First-principles data

compound, space group, case, method, remark, result
ScRhIn5, P4/mmm, "Y substituting for Sc, 1 in 4", HSE06, -, density of states within about 0.4 eV of the Fermi energy 0.276 states/eV per atom
tetragonal InCrFBr₂, #123, "neutral In vacancy, 30-atom cell", PBEsol, -, density of states within about 0.4 eV of the Fermi energy 0.213 states/eV per atom; spin polarization near the Fermi level 99.23 %; net spin magnetisation per cell 23 Bohr magnetons; largest atomic spin magnetic moment 3.128 Bohr magnetons
trigonal SnSi₅, #156, "As substitutional on Si (site 5 of 10), 1 in 30", HSE06, -, density of states within about 0.4 eV of the Fermi energy 0.113 states/eV per atom
hexagonal LaNi₃Cu₂, #191, "neutral native La interstitial, 36-atom cell", HSE12s, -, density of states within about 0.4 eV of the Fermi energy 0.318 states/eV per atom
cubic Nb₂VMo, #225, "neutral Nb-on-Mo antisite defect, 32-atom cell", PBEsol, -, density of states within about 0.4 eV of the Fermi energy 1.250 states/eV per atom
cubic Cu₃FeSe₄, #215, -, r2SCAN, -, density of states within about 0.4 eV of the Fermi energy 0.446 states/eV per atom; largest atomic spin magnetic moment 3.147 Bohr magnetons
LaOs2GaCuC, P4mm, -, HSE06, -, density of states within about 0.4 eV of the Fermi energy 0.361 states/eV per atom; mixing enthalpy with respect to P4/mmm LaOs₂Ga₂C and P4/mmm LaOs₂Cu₂C -85.81 meV atom⁻¹
tetragonal Ti₂IrCo₂PtAl₂, #115, -, PBEsol, -, density of states within about 0.4 eV of the Fermi energy 0.602 states/eV per atom; spin polarization near the Fermi level 17.69 %; largest atomic spin magnetic moment 1.124 Bohr magnetons
monoclinic SnHf₂MoS₈, #12, -, vdW-DF-cx, -, density of states within about 0.4 eV of the Fermi energy 0.394 states/eV per atom
orthorhombic Sr₃Al₁₁, #71, "neutral Al vacancy (5-fold site), 42-atom cell", r2SCAN, -, density of states within about 0.4 eV of the Fermi energy 0.377 states/eV per atom
HfNbTi3C5, I4mm, "neutral Ti vacancy (site 2 of 3), 50-atom cell", r2SCAN, -, density of states within about 0.4 eV of the Fermi energy 0.229 states/eV per atom
Mg3Pt4Zn, I4/mmm, "neutral Pt-on-Mg antisite (next to 4 Mg and 8 Pt), 32-atom cell", HSE06, -, density of states within about 0.4 eV of the Fermi energy 0.217 states/eV per atom
monoclinic IST, #12, "Se substitutional on Te, 1 in 10", PBEsol+D3, -, density of states within about 0.4 eV of the Fermi energy 0.305 states/eV per atom
monoclinic CuIrCl₆, #12, "neutral Ir vacancy, 32-atom cell", r2SCAN, -, density of states within about 0.4 eV of the Fermi energy 0.588 states/eV per atom; spin polarization near the Fermi level -59.23 %; net spin magnetisation per cell 6.965 Bohr magnetons; largest atomic spin magnetic moment 0.668 Bohr magnetons
CaMg8Rh4, C2/m, "neutral Mg-on-Rh antisite, 26-atom cell", r2SCAN, -, density of states within about 0.4 eV of the Fermi energy 0.416 states/eV per atom
rhombohedral Ag₅Sn, #155, "Pb substitutional on Ag (next to 10 Ag and 2 Sn), 1 in 20", r2SCAN+SOC, -, density of states within about 0.4 eV of the Fermi energy 0.268 states/eV per atom
monoclinic Cu₂RhSe₄, #10, "P substitutional on Se (next to 2 Cu and 2 Rh), 1 in 16", HSE06, -, density of states within about 0.4 eV of the Fermi energy 0.279 states/eV per atom
orthorhombic LiLaGe₂, #62, "neutral La vacancy, 32-atom cell", AM05, -, density of states within about 0.4 eV of the Fermi energy 0.266 states/eV per atom
cubic RhCuAl₂, #225, "Sn substitutional on Al, 1 in 16", PBEsol, -, density of states within about 0.4 eV of the Fermi energy 0.370 states/eV per atom
Co3PtAl4, P4/mmm, "Rh substituting for Co (site 3 of 3), 1 in 12", PBEsol, -, density of states within about 0.4 eV of the Fermi energy 0.464 states/eV per atom
tetragonal W₅Mo₃, #123, -, HSE06, -, density of states within about 0.4 eV of the Fermi energy 0.390 states/eV per atom
cubic iron, #225, -, r2SCAN, doubtful, density of states within about 0.4 eV of the Fermi energy 1.562 states/eV per atom
hexagonal Ti₄SiC₂S, #187, "neutral Si vacancy, 32-atom cell", optB88-vdW, -, density of states within about 0.4 eV of the Fermi energy 0.445 states/eV per atom
monoclinic ZrTi₂NiSi₄, #6, -, LDA, -, density of states within about 0.4 eV of the Fermi energy 0.604 states/eV per atom
tetragonal Hf₂TiTaN, #123, "neutral Ta-on-Ti antisite defect, 30-atom cell", HSE06, -, density of states within about 0.4 eV of the Fermi energy 0.457 states/eV per atom
trigonal V₁₀Ga₆C, #162, "Ta substitutional on vanadium (site 1 of 3), 1 in 20", PBEsol, -, density of states within about 0.4 eV of the Fermi energy 0.748 states/eV per atom
hexagonal LaGa₃, #194, -, r2SCAN, -, density of states within about 0.4 eV of the Fermi energy 0.295 states/eV per atom
tetragonal In₅Ga₃Te₈, #139, -, LDA, -, density of states within about 0.4 eV of the Fermi energy 0.413 states/eV per atom
CaAg4P2, Cmmm, "Si substituting for P, 8.33% Si", r2SCAN+D3(BJ), -, density of states within about 0.4 eV of the Fermi energy 0.228 states/eV per atom
Sc5Si2Sb, Fmmm, "Ta substituting for Sc (4-fold site), 1 in 20", optB88-vdW, -, density of states within about 0.4 eV of the Fermi energy 1.192 states/eV per atom
trigonal Sn₂GeSi, #164, "neutral Si vacancy, 32-atom cell", r2SCAN, -, density of states within about 0.4 eV of the Fermi energy 0.263 states/eV per atom
D022 vanadium trialuminide, -, "Sn substitutional on Al (site 2 of 2), 1 in 27", mBEEF, "doubtful: the average over energy may be far from the value at the Fermi level itself, and can even change the other way", density of states within about 0.4 eV of the Fermi energy 0.203 states/eV per atom